Compound; Space group; Theory; Remark; Magnetic moment [μ_B/atom]
LaCuGaGe2; I4mm; r2SCAN; -; 0.00
Pt4PbP; P4/nmm; r2SCAN; -; 0.00
NbPtSi; Pnma; r2SCAN; -; 0.00
TbRe2SiC; Cmcm; r2SCAN; 4f moments left out; 0.00